Simulation summary

a freestanding (001)-oriented antipolar Pbca ZrO2 thin film with a thickness of 6 cation layers (indexed on a 10.1 × 5.3 × 5.1 Å cell, clean surfaces, 1 Ti substituting for Zr per 53 Å² cell, dopants in the central layers) was studied in r²SCAN+rVV10 (remark: not checked against measurements), where its dissolution energy of rutile TiO2 with displaced host cations forming monoclinic ZrO2 equals 0.500 eV per Ti and its absolute difference in vacuum-level step between the doped and undoped films equals 0.03 eV.